Q: What does HSE give for Ir3PtZr2Si4 (space group P-4m2)?
A: The lowest q = 0 optical phonon frequency ν_opt (minus sign if imaginary) is 67.50 cm-1.

Task: estimate the GGA-PBEsol result for Mn3Ni7 (space group C2/m) (remark: not the ground state).
Answer: lowest q = 0 optical phonon frequency ν_opt (minus sign if imaginary) 125.6 cm-1

Q: What does PET-OMat-S (machine-learned potential) give for Cr3Nb5 (space group P4/mmm)?
A: The lowest q = 0 optical phonon frequency ν_opt (minus sign if imaginary) is 36.64 cm-1.

Task: estimate the SevenNet-l3i5 (machine-learned potential) result for Ag2Co3Ti2 (space group R3m).
Answer: lowest q = 0 optical phonon frequency ν_opt (minus sign if imaginary) 35.13 cm-1

Q: What does PET-OMAD-S (machine-learned potential) give for Nb3Ir2 (space group P4/mmm)?
A: The lowest q = 0 optical phonon frequency ν_opt (minus sign if imaginary) is 34.43 cm-1.

Q: What does PET-OMAD-S (machine-learned potential) give for Au4Pd (space group Immm)?
A: The lowest q = 0 optical phonon frequency ν_opt (minus sign if imaginary) is 56.34 cm-1.

Task: estimate the EAM (force field) result for Pd5Pt6Co (space group Cmmm).
Answer: lowest q = 0 optical phonon frequency ν_opt (minus sign if imaginary) 77.59 cm-1

Q: What does SevenNet-l3i5 (machine-learned potential) give for In3LiP2Te2 (space group P-4m2)?
A: The lowest q = 0 optical phonon frequency ν_opt (minus sign if imaginary) is 40.90 cm-1.

Q: What does r²SCAN give for fluorite-type nickel disilicide (-0.75% biaxial strain in the (001) plane)?
A: The lowest q = 0 optical phonon frequency ν_opt (minus sign if imaginary) is 319.6 cm-1.

Task: estimate the HSE result for Co2TaB4 (space group Immm).
Answer: lowest q = 0 optical phonon frequency ν_opt (minus sign if imaginary) 174.7 cm-1

Task: estimate the GGA-PBEsol result for CuPt5Co4 (space group P4/mmm).
Answer: lowest q = 0 optical phonon frequency ν_opt (minus sign if imaginary) 47.20 cm-1

Q: What does SevenNet-0+D3(BJ) (machine-learned potential) give for ordered AlTa0.5Nb0.5O4 (space group Cm)?
A: The lowest q = 0 optical phonon frequency ν_opt (minus sign if imaginary) is 96.12 cm-1.

Task: estimate the SevenNet-0+D3(BJ) (machine-learned potential) result for InSb3S2Te4 (space group Pm).
Answer: lowest q = 0 optical phonon frequency ν_opt (minus sign if imaginary) 28.76 cm-1

Task: estimate the PET-OMat-S (machine-learned potential) result for LaNiRuSn2 (space group P4/nmm).
Answer: lowest q = 0 optical phonon frequency ν_opt (minus sign if imaginary) 47.96 cm-1

Task: estimate the GGA-PBEsol result for CuNi2Pt4Co (space group P4mm).
Answer: lowest q = 0 optical phonon frequency ν_opt (minus sign if imaginary) 54.57 cm-1

Task: estimate the MACE-MPA-0 (machine-learned potential) result for MgP4O8 (space group P-1).
Answer: lowest q = 0 optical phonon frequency ν_opt (minus sign if imaginary) -389.3 cm-1

Q: What does SevenNet-0 (machine-learned potential) give for RuMn4Nb5 (space group P4/mmm)?
A: The lowest q = 0 optical phonon frequency ν_opt (minus sign if imaginary) is 39.53 cm-1.

Task: estimate the PET-OMat-S (machine-learned potential) result for Al3ScC3 (space group P63/mmc).
Answer: lowest q = 0 optical phonon frequency ν_opt (minus sign if imaginary) 66.54 cm-1

Task: estimate the MACE-MPA-0 (machine-learned potential) result for NiPd2RhFe4 (space group P4/mmm).
Answer: lowest q = 0 optical phonon frequency ν_opt (minus sign if imaginary) 111.3 cm-1

Q: What does SevenNet-l3i5+D3(BJ) (machine-learned potential) give for KCdCO3H (space group P-6m2)?
A: The lowest q = 0 optical phonon frequency ν_opt (minus sign if imaginary) is -162.0 cm-1.

Q: What does rVV10 give for C32H30O8S2 (space group P-1) (at 1.5 GPa)?
A: The lowest q = 0 optical phonon frequency ν_opt (minus sign if imaginary) is 42.53 cm-1.

Task: estimate the MACE-MPA-0 (machine-learned potential) result for Hg7S2Te5 (space group R3m).
Answer: lowest q = 0 optical phonon frequency ν_opt (minus sign if imaginary) 13.94 cm-1

Task: estimate the PET-MAD-S 1.6 (machine-learned potential) result for B4NP2Sb (space group Pmm2).
Answer: lowest q = 0 optical phonon frequency ν_opt (minus sign if imaginary) -247.2 cm-1

Q: What does HSE give for MoFeIr2 (space group P4/mmm)?
A: The lowest q = 0 optical phonon frequency ν_opt (minus sign if imaginary) is 87.56 cm-1.